{"formula": "ordered Rb₀.₅K₀.₅MgBi", "sg": "P4mm", "case": "neutral K-on-Rb antisite, 24-site supercell", "xc": "LC-ωPBE", "calculated widest gap near the Fermi level [eV]": 4.675, "calculated gap between filled and empty levels [eV]": 4.675}
{"formula": "Cd2SnO4", "sg": "Pbam", "case": "C substituting for O (5-fold site), 1 in 16", "xc": "r2SCAN+D3(BJ)", "substitution energy [eV]": 7.62}
{"formula": "orthorhombic copper metagermanate", "case": "Al replacing Cu (Al_{Cu}), 1 out of 8", "xc": "BEEF-vdW", "remark": "not the ground state; doubtful: it includes the strain energy of another functional's geometry", "substitution energy [eV]": -5.75}
{"formula": "TiMn2S6", "case": "neutral S-site vacancy (V_{S}) (next to 3 Mn) in a sheet, 27 atoms per supercell", "xc": "HISS", "calculated widest gap near the Fermi level [eV]": 0.314, "net spin moment of the cell [μB]": 20, "largest spin moment on one atom [μB]": 3.866}
{"formula": "LuPtAs", "sg": "P63/mmc", "case": "Si substituting for As, 25% Si", "xc": "optB88-vdW", "density of states within about 0.4 eV of the Fermi level [states/eV per atom]": 0.382}
{"formula": "(001)-oriented CoAg2Cu2 surface", "sg": "No. 139", "case": "t_film = 9.0 Å", "xc": "PBEsol", "surface energy [J/m²]": 1.11}
{"formula": "SrLa2HfO6", "sg": "No. 146", "case": "neutral La-site vacancy (V_{La}) (site 1 of 2), 40 atoms per supercell", "xc": "SCAN+rVV10", "calculated widest gap near the Fermi level [eV]": 3.339, "calculated gap between filled and empty levels [eV]": 1.169}
{"formula": "PtPd2Ni5Ge8", "sg": "No. 6", "case": "Ru replacing Pd (Ru_{Pd}) (next to 6 Ge, 2 Ni and 2 Pt), 1 out of 4", "xc": "r2SCAN", "lattice constant a [Å]": 5.507, "lattice constant b [Å]": 6.906, "lattice constant c [Å]": 6.032, "mean distance from the doped site to its 10 nearest neighbours [Å]": 2.671, "change in volume per atom [%]": -0.553}
{"formula": "Nb4GeC2Sb", "sg": "No. 187", "case": "Al replacing Ge (Al_{Ge}), 1 out of 4", "xc": "PET-OMat-S (machine-learned potential)", "substitution energy [eV]": 0.34}
{"formula": "(110)-oriented TiVMoCo surface", "sg": "No. 216", "case": "t_film = 10.5 Å", "xc": "MACE-MPA-0 (machine-learned potential)", "surface energy [J/m²]": 2.37}
{"formula": "ordered HfTa1.5Nb1.5C4", "sg": "No. 12", "case": "Ti replacing Hf (Ti_{Hf}), 1 out of 4", "xc": "PBEsol", "density of states within about 0.4 eV of the Fermi level [states/eV per atom]": 0.315}
{"formula": "Ca2PtGe3", "sg": "No. 191", "case": "Ba replacing Ca (Ba_{Ca}) (next to 8 Ge and 4 Pt), 1 out of 8", "xc": "PBEsol", "substitution energy [eV]": 0.40}
{"formula": "fcc platinum", "case": "substitutional Ir (Ir_{Pt}), 1 out of 27", "xc": "r2SCAN", "lattice constant a [Å]": 3.937, "mean distance from the doped site to its 12 nearest neighbours [Å]": 2.770, "change in volume per atom [%]": -0.271}
{"formula": "La3BiO3", "sg": "No. 12", "xc": "DD-RSH-CAM", "calculated widest gap near the Fermi level [eV]": 1.138, "calculated gap between filled and empty levels [eV]": 1.138}
{"formula": "vanadium(IV) oxide (VO2)", "sg": "No. 87", "case": "(101)-oriented surface, t_film = 8.1 Å", "xc": "r2SCAN", "density of states within about 0.2 eV of the Fermi level [states/eV per atom]": 0.124, "spin polarisation near the Fermi level [%]": 99.76, "largest spin moment on one atom [μB]": 1.486}
{"formula": "TlCu3S2", "sg": "C2/m", "case": "(110) surface, 10.9 Å film", "xc": "MS1", "electron affinity [eV]": 3.70}